First-principles data

Crystal, Symmetry, System, Method, Result, experimental value
PdPtAuCu2, Cm, at 2.5 GPa, r2SCAN, lattice parameter a 8.310 Å; length of lattice vector b 3.912 Å; lattice parameter c 5.808 Å; volumetric mass density 14.77 g/cm3; mean nearest-neighbour (NN) spacing 2.614 Å; distance from platinum to the closest atom in its first coordination shell 2.609 Å, -
Al3Zn, "Cmmm, no. 65", -, r2SCAN, lattice parameter a 5.593 Å; length of lattice vector b 7.997 Å; lattice parameter c 2.797 Å; volumetric mass density 3.884 g/cm3; mean nearest-neighbour (NN) spacing 2.796 Å, -
Al2InBN4, "P-42m, no. 111", -, r2SCAN, lattice parameter a 4.381 Å; lattice parameter c 4.273 Å; volumetric mass density 4.771 g/cm3; mean nearest-neighbour (NN) spacing 1.778 Å; distance from nitrogen to the closest atom in its first coordination shell 1.663 Å; longest center-to-vertex distance in the N coordination polyhedron 1.663 Å, -
Fe7Al2, P-3m1, -, PBEsol, lattice parameter a 4.008 Å; lattice parameter c 7.333 Å; volumetric mass density 7.243 g/cm3; mean nearest-neighbour (NN) spacing 2.395 Å, -
Ag3ScCa2, "P4/mmm, no. 123", -, r2SCAN, lattice parameter a 3.550 Å; lattice parameter c 11.01 Å; volumetric mass density 5.369 g/cm3; mean nearest-neighbour (NN) spacing 3.055 Å, -
IrSbTe, P213, -, r2SCAN, lattice parameter a 6.448 Å; volumetric mass density 10.94 g/cm3; mean nearest-neighbour (NN) spacing 2.667 Å, "a = 6.397 Å (pyrite type, 298 K, ordered), density = 11.2 g/cm³ (pyrite type, 298 K, ordered, X-ray density)"
HfSeTe, "P3m1, no. 156", +2% (0001) biaxial strain, r2SCAN+D3(BJ), lattice parameter a 3.940 Å; lattice parameter c 6.448 Å; volumetric mass density 7.376 g/cm3; mean nearest-neighbour (NN) spacing 2.756 Å; distance from hafnium to the closest atom in its first coordination shell 2.684 Å; longest center-to-vertex distance in the Hf coordination polyhedron 2.898 Å, -
Cd2La3, "I4/mmm, no. 139", -, r2SCAN, lattice parameter a 3.946 Å; lattice parameter c 20.25 Å; volumetric mass density 6.757 g/cm3; mean nearest-neighbour (NN) spacing 3.361 Å, -
ZnBeS2, "I-42d, no. 122", -, r2SCAN, lattice parameter a 5.152 Å; lattice parameter c 10.13 Å; volumetric mass density 3.421 g/cm3; mean nearest-neighbour (NN) spacing 2.173 Å; smallest separation between any zinc atom and another atom 2.324 Å, -
Zn3Cd4S6Se, "R3m, no. 160", +1% (0001) biaxial strain, HSE06, lattice parameter a 4.074 Å; lattice parameter c 69.56 Å; volumetric mass density 4.569 g/cm3; mean nearest-neighbour (NN) spacing 2.453 Å; distance from selenium to the closest atom in its first coordination shell 2.459 Å; longest center-to-vertex distance in the Se coordination polyhedron 2.595 Å, -
A15 AuNb3, -, -, r2SCAN, lattice parameter a 5.216 Å; volumetric mass density 11.13 g/cm3; mean nearest-neighbour (NN) spacing 2.685 Å; distance from niobium to the closest atom in its first coordination shell 2.608 Å; longest center-to-vertex distance in the Nb coordination polyhedron 3.194 Å, a = 5.21 Å (A15)
SrPb5Te6, C2/m, -, r2SCAN, lattice parameter a 8.050 Å; length of lattice vector b 13.94 Å; lattice parameter c 8.048 Å; volumetric mass density 7.369 g/cm3; mean nearest-neighbour (NN) spacing 3.263 Å; angle between the a and c axes of the conventional cell 109.5 deg, -